Computed values

Within GGA-PBEsol, diffusion of the pair of substitutional W and a vacancy on Si sites along the (113) twin boundary in C54 TiSi2 (a < b < c) (remark: not checked against measurements) is found to have a segregation energy from the same defect in bulk TiSi2 (negative if bound) of -2.78 eV.